When orthorhombic TaNbMoP3 (space group Amm2) is calculated with DFT (PBEsol), the volume per atom is 15 Å3/atom.
When orthorhombic ordered Ga0.5Al0.5P0.25Sb0.5As0.25 (space group Pmm2) is calculated with PET-OMat-S (machine-learned potential), the volume per atom is 26 Å3/atom.